First-principles data

Calculations on the initial uptake of (ethylcyclopentadienyl)(pyrrolyl)ruthenium with no inhibitor on bare C54-TiSi₂(001) vs. a-SiO₂ (4.1 OH/nm²) (precursor partial pressure 10 Pa) with transition-state theory on rev-vdW-DF2//r2SCAN+rVV10 (no better than guessing on published processes) (remark: this method missed its lab check on sticking probabilities; first steps on ideal surfaces, not a film's selectivity; one patch of a glass that a learned potential made; the limits are for a further step that takes 1 s or no time; the slab has a lower form; this approach missed its lab check on selectivity; uptake on SiO2 is rough; uptake on TiSi2(001) may be too high) yield a lower bound of log10 of the TiSi₂(001)-to-SiO₂ uptake-rate ratio at 150 °C of 0.0 and an upper limit of the common logarithm of the ratio of the uptake rate on the (001) surface of TiSi₂ to that on SiO₂ at 150 °C of 6.9.